## (301)-oriented tetragonal As2LuNi4 surface in P4_2/mnm, no spin
r2SCAN results
surface energy σ: 1.62 J m⁻²

## HfMo3Cl10 in C2/m, S on Cl's site
the study of a defect (r2SCAN+rVV10, along one configuration coordinate) results
RT width of the acceptor PL band: 0.37 eV
Huang-Rhys factor of the defect: 11.2

## orthorhombic As2NiTa in Pnma
r2SCAN results
bulk modulus K: 167 GPa

## hexagonal BiLa3N in P6_3/mmc
r2SCAN+rVV10 results
remark: the magnetic order is undecided
site magnetic moment (max.): 0.05 μ_B
magnetisation μ0M: 0.05 T
Fermi-level spin polarization magnitude: 36 %

## orthorhombic Se4SrTm2 in Pnma
r2SCAN+rVV10 results
bulk modulus K: 61 GPa

## trigonal In3Te5Zn in P3m1
rev-vdW-DF2 results
total magnetic moment per atom: 0.00 μB per atom

## trigonal Al2As2Ge4MgTe2 in P-3m1
r2SCAN+rVV10 results
formation enthalpy: -0.37 eV per atom

## Ag2WS4 in I-42m
r2SCAN results
calculated Eg^dir: 1.84 eV

## trigonal Be2N2Zn in P-3m1
derived from a search for surface states (r2SCAN) results
surface-to-bulk band gap ratio (semilocal DFT): 73 %

## tetragonal NScTa in P4/nmm
r2SCAN results
volume per atom: 14.2 Å³ per atom

## monoclinic O2Sc2Te in C2/c
G0W0 from r2SCAN (with r2SCAN's spin-orbit coupling added) results
calculated minimum direct band gap (G0W0+SOC): 2.94 eV
calculated difference between the direct and fundamental band gaps (G0W0+SOC): 0.68 eV

## SrCd2As2 in P-3m1
r2SCAN results
total magnetic moment per atom: 0.00 μB per atom

## tetragonal STiW in P4/nmm, no spin
vdW-DF3-opt2 results
formation enthalpy: -0.91 eV per atom

## (100)-oriented monoclinic Cu4Dy2Na2S9Sc2 surface in C2/m
r2SCAN results
surface energy σ: 0.61 J m⁻²

## (001)-oriented tetragonal Ru2VY surface in P4/mmm
r2SCAN results
vacuum work function: 2.31 eV

## trigonal Cl6Mg3S4Se4W4 in P-3, Cl vacancy (V_{Cl})
the study of a defect in HSE06 (with r2SCAN+rVV10's lattice and size correction) results
HSE06 defect acceptor level above the VBM: 1.54 eV
depth of the deepest anion vacancy level from the nearest band edge (HSE06): 0.64 eV
EC − ED (HSE06): 0.64 eV

## rhombohedral Hf3N6Si2 in R-3m
r2SCAN results
shear modulus: 101 GPa
E-modulus: 236 GPa

## MnFe2Si3 in Cmmm, (100) surface
r2SCAN results
vacuum work function: 4.81 eV

## orthorhombic C5Hf3Ta2 in Immm
r2SCAN results
shear modulus: 219 GPa
E-modulus: 523 GPa

## SbB4As3O16 in R3
r2SCAN results
calculated band gap: 3.65 eV

## monoclinic BGe15Nb32 in Cm
PBEsol results
volume per atom: 16.6 Å³ per atom

## triclinic Co16MoO37Te7 in P1
r2SCAN+U+rVV10 results
density: 5.63 g cm⁻³
energy above the convex hull of competing phases: 27 meV/atom

## monoclinic Na2PtTe3 in C2/m
HSE06 results
calculated Eg^dir: 1.13 eV
calculated band gap with SOC: 0.43 eV

## InSb2Te4 in R-3m, neutral Te vacancy, Te-rich
r2SCAN+rVV10 results
defect formation enthalpy ΔHf: 1.21 eV

## TiP-type AsZr in P6_3/mmc
r2SCAN results
formation enthalpy: -1.33 eV per atom

## rhombohedral GdHg24Mg7PTe31 in R3m
r2SCAN+rVV10 results
remark: the magnetic order is undecided
total magnetic moment per atom: 0.11 μB per atom

## rhombohedral Al10MgO16 in R3m
an optimally tuned hybrid (PBE-based) results
tuned fraction of short-range exact exchange: 36.9 %
mean-square spread of the Wannier orbital chosen for optimal tuning: 0.82 Å²

## NaLaTi2O6 in R32
HSE06 results
volume per atom: 11.4 Å³ per atom

## rhombohedral AsGeLiNi5Zn2 in R3m
r2SCAN+rVV10 results
formation enthalpy: -0.27 eV per atom

## orthorhombic AuK3 in Cmcm
r2SCAN+rVV10 results
energy above the convex hull of competing phases: 27 meV/atom
total density of states (TDOS) at EF: 0.34 per eV per atom

## Ti19O4N17 in P-1, no spin
r2SCAN results
calculated band gap: 0.00 eV

## monoclinic Bi5LaO9 in Cm
r2SCAN+rVV10 results
density: 8.89 g cm⁻³
energy above the convex hull of competing phases: 73 meV/atom
E_coh per atom: 4.54 eV per atom